rock salt SrO (Fm-3m), pair of O_Sr and Sr_O antisite defects, charge: 0 by r²SCAN (remark: ends as another defect, in which an exchanged atom lies far from the site that it was given) => energy cost of swapping two nearby atoms 15.06 eV
RuSi4P4 (P1), Se incorporated on the P sublattice, site 1a at 0.34 0.23 0.76, in the growth that favours it most by r2SCAN with HSE06 band edges => formation energy E_f of the defect with charge +1 for a Fermi level at the top of the valence band -0.28 eV, formation energy E_f of the defect with charge 0 for a Fermi level at the top of the valence band 1.92 eV, formation energy E_f of the defect with charge -1 for a Fermi level at the top of the valence band 3.59 eV